Simulation summary

## Hf8N12ScTi (P2/m, No. 10)
r²SCAN results
shear modulus: 142 GPa
Young's modulus: 352 GPa

## AsCsSc2Te3Th (R3m, No. 160)
r²SCAN results
shear modulus: 26 GPa
Young's modulus: 66 GPa

## AsLi4Sb3Sr4 (P63/mmc, No. 194)
r²SCAN results
shear modulus: 31 GPa
Young's modulus: 72 GPa

## Au5Ca8Ni3 (Cmm2, No. 35)
r²SCAN results
shear modulus: 24 GPa
Young's modulus: 62 GPa

## GeB31P32 (P-43m)
r2SCAN+rVV10 results
shear modulus: 141 GPa
Young's modulus: 331 GPa

## AlC4NSi4 (Cmc21, No. 36)
r²SCAN results
shear modulus: 183 GPa
Young's modulus: 432 GPa

## Pb3Ru3O10 (I-4m2)
r²SCAN results
shear modulus: 86 GPa
Young's modulus: 217 GPa

## Al8IrNi8Si2 (R3m, No. 160)
r²SCAN results
shear modulus: 79 GPa
Young's modulus: 207 GPa

## F7RhSn (C2221, No. 20)
r²SCAN results
shear modulus: 34 GPa
Young's modulus: 88 GPa

## Sc6(CN2)3N4 (C2/m)
r²SCAN results
shear modulus: 65 GPa
Young's modulus: 170 GPa

## Hf4C3N (Pm-3m)
r²SCAN results
shear modulus: 207 GPa
Young's modulus: 489 GPa

## CoGa2Ni12Sb (P4/mmm, No. 123)
r²SCAN results
shear modulus: 96 GPa
Young's modulus: 249 GPa

## CuLa3O3Se2 (P4/nmm, No. 129)
r²SCAN results
shear modulus: 28 GPa
Young's modulus: 75 GPa

## Na3O12S3V (R-3, No. 148)
r²SCAN results
shear modulus: 22 GPa
Young's modulus: 55 GPa

## N5TeZr4 (P-3m1, No. 164)
GGA-PBEsol results
shear modulus: 32 GPa
Young's modulus: 89 GPa

## Co8Cu3Si8Ti3V5 (Pmm2, No. 25)
r²SCAN results
shear modulus: 98 GPa
Young's modulus: 254 GPa

## NaNbTe2 (P63/mmc)
r2SCAN+rVV10 results
shear modulus: 34 GPa
Young's modulus: 83 GPa

## MoTa2Te2 (I4/mmm, No. 139)
r2SCAN+rVV10 results
shear modulus: 34 GPa
Young's modulus: 88 GPa

## Co3Ni2Pt (C2, No. 5)
r²SCAN results
shear modulus: 91 GPa
Young's modulus: 240 GPa

## Ge4Hg10PbTe20 (I-4, No. 82)
r²SCAN results
shear modulus: 14 GPa
Young's modulus: 36 GPa

## S7Sc37Si30 (C2/m, No. 12)
r²SCAN results
shear modulus: 53 GPa
Young's modulus: 132 GPa

## As2CuGa3Se2 (P-4m2, No. 115)
r²SCAN results
shear modulus: 39 GPa
Young's modulus: 98 GPa

## ruthenium monosilicide (Pnma, No. 62)
r2SCAN+rVV10 results
shear modulus: 117 GPa
Young's modulus: 303 GPa

## BeSiZr (P63/mmc, No. 194)
r²SCAN results
shear modulus: 123 GPa
Young's modulus: 288 GPa